BNbO4 (space group I41/amd) by optB86b-vdW (remark: doubtful: it includes the strain energy of another functional's geometry) => ΔEf -2.82 eV/atom
monoclinic SiGe4C7 (space group No. 8) by PET-MAD-S 1.6 (machine-learned potential) => ΔEf 0.83 eV/atom
monoclinic Hf4ZrS10 (space group No. 12) by SevenNet-0+D3(BJ) (machine-learned potential) => ΔEf -1.68 eV/atom
CdHgZr2P3Cl3 (space group Cm) by PBE+D3(BJ) => ΔEf -0.72 eV/atom
orthorhombic PtPdGe2 (space group No. 31) by GGA-PBE (remark: doubtful: it includes the strain energy of another functional's geometry) => ΔEf -0.47 eV/atom
rhombohedral InSbTe3 (space group No. 160), 2D slab, 1-layer slab by optB88-vdW (remark: doubtful: it includes the strain energy of another functional's geometry) => ΔEf -0.11 eV/atom
SnGeSSe3 (space group Pm), sheet, 1 layer by SCAN (remark: doubtful: it includes the strain energy of another functional's geometry) => ΔEf -0.21 eV/atom
cubic K4I3Cl (space group No. 221) by GGA-PBEsol => ΔEf -1.68 eV/atom
MoSeTe (space group Pmn21), sheet, 1 layer by r²SCAN+D3(BJ) => ΔEf -0.38 eV/atom
cubic Ag6AsNO8 (space group No. 195) by GGA-PBE => ΔEf -0.25 eV/atom
orthorhombic SbTaO4 (space group No. 52) by r2SCAN meta-GGA (remark: doubtful: it includes the strain energy of another functional's geometry) => ΔEf -2.46 eV/atom
hexagonal YMn6Sn2Si2Ge2 (space group No. 191) by MACE-MPA-0 (machine-learned potential) => ΔEf -0.27 eV/atom